Simulation summary

Within vdW-DF2, a neutral Pd-on-Zn antisite (next to 2 Pd and 10 Zn) in PdZn7 (Fm-3m) (32-atom cell) is found to have a N(E) within ~0.4 eV of EF of 0.245 states/eV per atom.

Within BEEF-vdW, a copper dopant on a cobalt site (12-fold site) in B6 Co21 Sn2 (Fm-3m, cubic) (1 of 21 replaced) is found to have a N(E) within ~0.4 eV of EF of 1.038 states/eV per atom, a spin polarisation near the Fermi level of -45.69 %, a total spin moment ms of the cell of 18.32 μ_B and a maximum atom-resolved spin moment of 1.214 μ_B.

Within DFT (LDA), a zirconium dopant on a titanium site in L12 titanium trialuminide (1 of 8 replaced) is found to have a N(E) within ~0.4 eV of EF of 0.546 states/eV per atom.

Within DFT (PBEsol), a manganese dopant on a nickel site (site 2 of 3) in Ge1 Ni4 Sb3 Y2 (C222, orthorhombic) (1 of 12 replaced) is found to have a N(E) within ~0.4 eV of EF of 0.503 states/eV per atom, a spin polarisation near the Fermi level of -8.28 %, a total spin moment ms of the cell of 2.994 μ_B and a maximum atom-resolved spin moment of 2.868 μ_B.